Computed values

Task: estimate the RPBE//r2SCAN+rVV10 result for N adsorbed on clean W(110), coverage 7.1 nm⁻² (0.85 nm² cell) (remark: r2SCAN+rVV10 missed its lab check on level shifts).
Answer: work function 5.08 eV and change in work function from the unmodified surface 0.44 eV

Q: What does PBEsol on rescaled r2SCAN geometries give for a free-standing 0.98 nm diameter [2-1-10] nanowire of Pt2Al3 (P-3m1) (20 atoms per repeat, as Al12Pt8) (remark: this method missed its lab check on elements' work functions; partly reconstructed from the ideal cut)?
A: The work function is 4.31 eV.

Task: estimate the RPBE on rescaled r2SCAN geometries result for a free-standing 0.84 nm thick (11-20) film of Pd2Al3 (P-3m1) (4 atomic layers) (remark: this method missed its lab check on elements' work functions).
Answer: work function 4.53 eV

Q: What does rev-vdW-DF2//r2SCAN+rVV10 give for initially bare Ag(100), after adsorbing 9.0 F per nm² (1.33 nm² cell) (remark: r2SCAN+rVV10 missed its lab check on level shifts)?
A: The work function is 7.08 eV and the change in work function from the unmodified surface is 2.55 eV.

Task: estimate the rev-vdW-DF2 result for an adlayer of NO on Al/Cu-terminated θ-CuAl2(101) (1.41 nm² cell) (remark: at best metastable in rev-vdW-DF2).
Answer: work function (0.7 per nm²) 4.62 eV and mean Bader charge per adsorbate (0.7 per nm²) -2.48 e

Q: What does rev-vdW-DF2 give for an adlayer of Me-amd on Al-terminated Ni2Al3(10-11) (1.93 nm² cell, Me-amd: N,N'-dimethylacetamidinate)?
A: The work function (0.5 per nm²) is 3.29 eV, the mean Bader charge per adsorbate (0.5 per nm²) is -0.97 e, the work function (1.0 per nm²) is 2.84 eV, the mean Bader charge per adsorbate (1.0 per nm²) is -0.98 e, the work function (1.6 per nm²) is 2.50 eV and the mean Bader charge per adsorbate (1.6 per nm²) is -1.00 e.

Task: estimate the r²SCAN result for a substrate-free layer, 3.1 nm thick, parallel to the (111) plane of TiSi2 (Fddd) (with a the shortest axis and c the longest, 50 atomic layers, both faces Si-terminated and cut 0.28 Å above the next Si layer) (remark: this method missed its lab check on elements' work functions; partly reconstructed from the ideal cut).
Answer: work function 5.03 eV

Task: estimate the r2SCAN+rVV10 result for initially bare NiSi(010), in the setting Pnma, whose b is the shortest axis, after adsorbing 21.3 O per nm² (1.13 nm² cell) (remark: a rebuilt layer, which a real surface needn't reach; the starting surface has a lower form).
Answer: work function 5.49 eV and change in work function from the unmodified surface 0.71 eV

Task: estimate the rev-vdW-DF2//r2SCAN+rVV10 result for S adsorbed on clean Al(100), coverage 0.8 nm⁻² (1.27 nm² cell) (remark: r2SCAN+rVV10 missed its lab check on level shifts).
Answer: work function 4.50 eV and change in work function from the unmodified surface 0.06 eV

Q: What does PBEsol on rescaled r2SCAN geometries give for a substrate-free layer, 1.19 nm thick, parallel to the (111) plane of Au (Fm-3m) (5 atomic layers, with 6.8 O atoms/nm² adsorbed in an ordered layer on the top face) (remark: this method missed its lab check on elements' work functions; partly reconstructed from the ideal cut)?
A: The work function (mean of the top and bottom faces) is 5.64 eV.

Q: What does rev-vdW-DF2 give for an adlayer of atomic H on Al/Cu-terminated η2-CuAl(001) (axes b < c < a) (1.23 nm² cell)?
A: The work function (0.8 per nm²) is 4.33 eV, the mean Bader charge per adsorbate (0.8 per nm²) is -0.71 e, the work function (4.1 per nm²) is 4.75 eV, the mean Bader charge per adsorbate (4.1 per nm²) is -0.62 e, the work function (6.5 per nm²) is 5.04 eV and the mean Bader charge per adsorbate (6.5 per nm²) is -0.60 e.

Task: estimate the RPBE on rescaled r2SCAN geometries result for a free-standing 0.49 nm thick (111) film of Nb3Al (Pm-3n) (7 atomic layers, both faces Al-terminated) (remark: this method missed its lab check on elements' work functions).
Answer: work function 3.64 eV

Task: estimate the RPBE on rescaled r2SCAN geometries result for a substrate-free layer, 1.14 nm thick, parallel to the (110) plane of WSi2 (I4/mmm) (5 atomic layers, with 5.6 Cl atoms/nm² adsorbed in an ordered layer on the top face) (remark: this method missed its lab check on elements' work functions).
Answer: work function (mean of the top and bottom faces) 4.96 eV

Task: estimate the rev-vdW-DF2//r2SCAN+rVV10 result for S adsorbed on clean Cu(100), coverage 11.8 nm⁻² (1.01 nm² cell) (remark: a rebuilt layer, which a real surface needn't reach; r2SCAN+rVV10 missed its lab check on level shifts).
Answer: work function 5.45 eV and change in work function from the unmodified surface 0.70 eV

Task: estimate the r²SCAN result for a substrate-free layer, 0.59 nm thick, parallel to the (001) plane of TaAs (I41md) (4 atomic layers, unlike faces with the top one Ta-terminated, with 8.4 O atoms/nm² adsorbed in an ordered layer on the top face) (remark: this method missed its lab check on elements' work functions).
Answer: work function (mean of the top and bottom faces) 5.18 eV

Q: What does r2SCAN+rVV10 give for I adsorbed on clean Ir(100), coverage 0.9 nm⁻² (1.18 nm² cell) (remark: this method missed its lab check on level shifts)?
A: The work function is 5.22 eV and the change in work function from the unmodified surface is -0.51 eV.

Q: What does rev-vdW-DF2//r2SCAN+rVV10 give for initially bare Ta(110), after adsorbing 3.3 O per nm² (0.92 nm² cell) (remark: r2SCAN+rVV10 missed its lab check on level shifts)?
A: The work function is 4.59 eV and the change in work function from the unmodified surface is -0.34 eV.

Q: What does r2SCAN+rVV10 give for single Nb atom on freestanding 1T-TiS2 monolayer with one S vacancy in the top S layer (where it lands from above, in a periodic sheet of 47 atoms)?
A: The work function (on the atom's side) is 5.13 eV.

Q: What does r2SCAN on rescaled PBEsol geometries give for a substrate-free layer, 1.19 nm thick, parallel to the (0001) plane of Co (P63/mmc) (6 atomic layers, with 9.6 Cl atoms/nm² adsorbed in an ordered layer on the top face) (remark: this method missed its lab check on elements' work functions)?
A: The work function (mean of the top and bottom faces) is 4.86 eV.

Task: estimate the PBEsol on rescaled r2SCAN geometries result for a substrate-free layer, 4.71 nm thick, parallel to the (010) plane of ZrSi2 (Cmcm) (31 atomic layers, both faces Si-terminated and cut 2.14 Å above the next Zr layer) (remark: this method missed its lab check on elements' work functions).
Answer: work function 5.30 eV

Task: estimate the rev-vdW-DF2 result for NO overlayer on Rh(100) (1.16 nm² cell).
Answer: work function (0.9 per nm²) 5.49 eV, mean Bader charge per adsorbate (0.9 per nm²) -0.37 e, work function (3.4 per nm²) 5.78 eV, mean Bader charge per adsorbate (3.4 per nm²) -0.36 e, work function (5.2 per nm²) 5.84 eV and mean Bader charge per adsorbate (5.2 per nm²) -0.34 e

Task: estimate the PBEsol on rescaled r2SCAN geometries result for a substrate-free layer, 0.68 nm thick, parallel to the (11-20) plane of Ru (P63/mmc) (5 atomic layers, with 5 Cl atoms/nm² adsorbed in an ordered layer on the top face) (remark: this method missed its lab check on elements' work functions).
Answer: work function (mean of the top and bottom faces) 4.92 eV

Task: estimate the PBEsol on rescaled r2SCAN geometries result for a free-standing 1.79 nm thick (100) film of TaC (Fm-3m) (8 atomic layers) (remark: this method missed its lab check on elements' work functions).
Answer: work function 3.74 eV

Task: estimate the r²SCAN result for an unsupported nanowire of diameter 1.02 nm with its axis along [100], made of Al3Ti (I4/mmm) (D022 structure, 20 atoms per repeat, as Al15Ti5) (remark: this method missed its lab check on elements' work functions; magnetic here, unlike the bulk, perhaps spuriously).
Answer: work function 4.07 eV

Task: estimate the PBEsol on rescaled r2SCAN geometries result for a free-standing 2.99 nm thick (111) film of HfN (Fm-3m) (23 atomic layers, both faces Hf-terminated) (remark: this method missed its lab check on elements' work functions).
Answer: work function 4.58 eV

Q: What does r²SCAN give for a substrate-free layer, 2.95 nm thick, parallel to the (110) plane of TiAl (P4/mmm) (indices of the four-atom cell, 21 atomic layers, both faces Al-terminated) (remark: this method missed its lab check on elements' work functions; magnetic here, unlike the bulk, perhaps spuriously)?
A: The work function is 4.22 eV.

Q: What does RPBE on rescaled r2SCAN geometries give for an unsupported nanowire of diameter 2.1 nm with its axis along [100], made of PtAl (P213) (116 atoms per repeat, as Al58Pt58) (remark: this method missed its lab check on elements' work functions)?
A: The work function is 4.57 eV.

Task: estimate the PBEsol on rescaled r2SCAN geometries result for a substrate-free layer, 1.06 nm thick, parallel to the (100) plane of TiN (Fm-3m) (5 atomic layers, with 5.6 O atoms/nm² adsorbed in an ordered layer on the top face) (remark: this method missed its lab check on elements' work functions; partly reconstructed from the ideal cut).
Answer: work function (mean of the top and bottom faces) 5.02 eV

Task: estimate the r2SCAN+rVV10 result for ZrN(100), starting from the clean surface, with 4.8 N per nm² each exchanged for 3 F (0.84 nm² cell) (remark: a rebuilt layer, which a real surface needn't reach; its electronic state is in doubt).
Answer: work function 4.65 eV and change in work function from the unmodified surface 2.36 eV

Q: What does rev-vdW-DF2 give for an adlayer of RuCp on Al/Ru-terminated RuAl(110) (1.01 nm² cell)?
A: The work function (1.0 per nm²) is 4.21 eV, the mean Bader charge per adsorbate (1.0 per nm²) is -0.37 e, the work function (2.0 per nm²) is 3.99 eV, the mean Bader charge per adsorbate (2.0 per nm²) is -0.43 e, the work function (3.0 per nm²) is 3.91 eV and the mean Bader charge per adsorbate (3.0 per nm²) is -0.46 e.

Q: What does PBEsol on rescaled r2SCAN geometries give for a free-standing 3.89 nm thick (010) film of HfSi2 (Cmcm) (26 atomic layers, both faces Si-terminated and cut 2.10 Å above the next Hf layer) (remark: this method missed its lab check on elements' work functions)?
A: The work function is 5.27 eV.

Task: estimate the r²SCAN result for a free-standing 0.87 nm diameter [010] nanowire of PdSi (Pnma) (14 atoms per repeat, as Pd7Si7) (remark: this method missed its lab check on elements' work functions).
Answer: work function 4.59 eV